Simulation summary

Formula, System, Method, Remark, log10(R_Cu(111)/R_HfO2) for uptake at 250 °C, log10(R_Cu(111)/R_HfO2) for uptake at 350 °C
pristine Cu(111) compared to a-HfO2 with a surface OH density of 6.7 per nm², "initial uptake of tetrakis(tert-butoxo)hafnium after the inhibitor 3-hexyne (100 Pa; a layer with a one-molecule gap in each cell wherever it stays), precursor at 10 Pa", transition-state theory on r2SCAN+rVV10 (no better than guessing on published processes), "this method missed its lab check on sticking probabilities; first steps on ideal surfaces, not a film's selectivity; one patch of a glass that a learned potential made; this approach missed its lab check on selectivity; uptake on Cu(111) is rough", -15.2, -14.2